Computed values

compound; case; method; remark; vertical emission energy for recombination of a conduction band electron with the defect in charge state +1 [eV]; vertical photoionization energy for electron emission from charge state 0 [eV]
monoclinic HfO2; Ta replacing Hf, total magnetization (μB): 0 for q = +1, 1 for q = 0; DD-r2SCAN; such values missed their lab check; 0.71; 2.55